| formula | space group | system | method | dilute heat of solution of Ti [eV] | Ti solution enthalpy at saturation [eV] | ΔV per Ti atom [Å3] |
|---|---|---|---|---|---|---|
| VB3 | C2/m | dilute Ti solute | DFT-r2SCAN | -2.27 | 1.08 | 2.7 |
| YTa₂N₄ | #63 | dilute Ti impurity | DFT-r2SCAN | -3.06 | -0.20 | -1.9 |